Simulation summary

When Ca3Pd2(100) (P4/mbm, no. 127) (15.4-Å-thick slab) is calculated with HISS, the calculated E_gap is 0.0 eV.
When BiSb2GaSe6 (Cm, no. 8) is calculated with HSEsol+SOC, the calculated E_gap is 0.6 eV.
When PbSi2Ge2O9 (Ama2, no. 40) is calculated with BEEF-vdW, the calculated E_gap is 3.3 eV.
We ran PBEsol on Na2Li2CaBi2(11-20) (R-3m, no. 166) (7.4-Å-thick slab) and found that its calculated E_gap is 0.5 eV.